Computed values

compound  symmetry  case  functional  remark  result  observed
AuInNiPd  #47  -  WC  -  DOS near E_F (about ±0.2 eV) 0.274 states/eV per atom; average v_F 4.118 10⁵ m/s  -
AlGa₆N₈Y  #111  -  GFN1-xTB (tight binding)  -  arithmetic mean of the Voigt and Reuss shear moduli 37.75 GPa; Young's modulus (Voigt–Reuss–Hill average) 100.7 GPa; elastic stiffness coefficient c11 140.1 GPa; elastic stiffness coefficient c12 78.69 GPa; elastic stiffness coefficient c13 80.87 GPa; elastic stiffness coefficient c33 150.9 GPa  -
AgAs₄BaLi₃Sr₃  #8  -  MS1  -  directional harmonic mean hole mass ⟨1/m_h*⟩⁻¹ 0.293 mₑ  -
Sc6P3TeSe2  C2/m  -  r2SCAN+D3(BJ)-ATM+SOC  -  volume 20.1 Å^3/atom  -
Ge₂RhSiSr  #107  -  PBEsol  -  bulk modulus 95 GPa  -
cadmium diarsenide  #98  +1.6% uniaxial strain along [001]  PBEsol  -  lowest q = 0 optical phonon frequency ν_opt (minus sign if imaginary) 48.19 cm⁻¹  -
Al₄Cu₂Rh  #166  -  r²SCAN  -  basal-plane ρ_e-ph at 300 K 13.43 uOhm cm; c-axis electron-phonon resistivity at 300 K 18.19 uOhm cm; λ_e-ph 0.526; electronic MFP λ_e (T = 300 K) 8.516 nm  -
Al₂AsSb  #115  -  GAM  -  conduction-band effective mass 0.09 mₑ  -
A-type gadolinium oxide  -  -  HISS  -  computed band-gap energy 6.07 eV  Gd2O3 (Ia-3): band gap = 5.3 eV (approximate)
Al₂Ga₂InSb₅  #8  -  r²SCAN  -  directional harmonic mean hole mass ⟨1/m_h*⟩⁻¹ 0.126 mₑ  -
Mn2Ge  P63/mmc  -  r2SCAN+rVV10  -  volume 13.6 Å^3/atom  -
In₄SSe₃  #160  +2% biaxial strain in the (0001) plane, other dimensions held  r2SCAN+D3(BJ)  -  strain energy per atom 6.691 meV atom⁻¹; ⟨σ_∥⟩ (tension positive) 1.792 GPa  -
P₄RuSn₄  #1  -  LAK  -  conduction-band effective mass 0.30 mₑ  -
GaIr₂Y₂  #71  -  HSE06  -  volume 20.1 Å^3/atom  -
AlCo₂Ge  #123  -  GAM  -  DOS near E_F (about ±0.2 eV) 0.310 states/eV per atom; average v_F 5.757 10⁵ m/s; spin polarization near the Fermi level 41.27 %; largest atomic spin magnetic moment 0.709 μ_B  -
MoRh₂W₃  #42  -  LDA  doubtful: it includes the strain energy of another functional's geometry  E_f 0.16 eV/atom  -